## BaCuCr2O8 (space group P-1)
r2SCAN results
calculated bandgap energy: 0.92 eV

## monoclinic UNp5S6 (space group C2/m)
HSE06 results
calculated bandgap energy: 0.00 eV

## tetragonal ScGeMoO6 (space group P4_2nm)
HSE06 results
calculated bandgap energy: 2.40 eV

## RbAgSe (space group P63/mmc)
HSE06 results
calculated bandgap energy: 1.13 eV